WVS₄ (C2/m), ultrathin sheet, 3-layer | PBE+rVV10L | work function: 5.9 eV